Simulation summary

Q: What does HSE06 give for TaNbPd2 (space group Pccm) (2 + 2 superlattice)?
A: The N(E) within ~0.4 eV of EF is 0.512 states/eV per atom.

Q: What does PBEsol give for Au2W3Ta3 (space group R32, No. 155) (1 + 1 superlattice)?
A: The volume per atom is 16.6 Å³/atom.

Q: What does PBEsol give for RuC (space group P-6m2)?
A: The volume per atom is 9.6 Å³/atom.

Q: What does LAK give for ordered HfTe0.5Se0.5 (space group Pmc2_1, No. 26)?
A: The N(E) within ~0.4 eV of EF is 0.308 states/eV per atom.

Q: What does HSE06 give for Mg2SnGeO6 (space group C2/m) (1 + 1 superlattice)?
A: The calculated band gap Eg is 4.16 eV.

Q: What does r²SCAN+D3(BJ) give for ScLuCs2Te4 (space group R-3m, No. 166) (2 + 2 superlattice)?
A: The calculated band gap Eg is 1.23 eV.

Task: estimate the r2SCAN result for GaAg2Ba (space group R-3m, No. 166).
Answer: volume per atom 26.6 Å³/atom

Q: What does PBEsol give for In2SeS (space group P4/mmm) (3 + 3 superlattice)?
A: The volume per atom is 23.2 Å³/atom.

Task: estimate the PET-OMAD-S (machine-learned potential) result for AlB2-type YSi2.
Answer: E_f -0.62 eV atom⁻¹

Q: What does PBEsol+DMFT give for Fe2MnSi (space group P4/mmm, No. 123)?
A: The largest long-lived d-shell local moment in the paramagnetic state is 2.080 Bohr magnetons and the highest instantaneous on-site magnetic moment of the d electrons is 2.680 Bohr magnetons.

Q: What does PBEsol give for AlZn2La2Ca2 (space group R-3m, No. 166) (2 + 2 superlattice)?
A: The volume per atom is 27.1 Å³/atom.

Task: estimate the r2SCAN result for pyrite IrO2.
Answer: N(E) within ~0.4 eV of EF 0.621 states/eV per atom

Q: What does HSE06 give for Ru3As2 (space group P-3m1, No. 164)?
A: The calculated band gap Eg is 0.00 eV.

Q: What does SOGGA give for ordered Fe2Rb0.5K0.5Se2 (space group P4/mmm, No. 123) (1 + 1 superlattice)?
A: The calculated band gap Eg is 0.00 eV.

Q: What does PBEsol give for LiBS2 (space group I-42d)?
A: The CBM effective mass is 0.41 m_e.

Task: estimate the HSE03 result for Zr2CN (space group P4/mmm, No. 123) (1 + 1 superlattice).
Answer: volume per atom 12.4 Å³/atom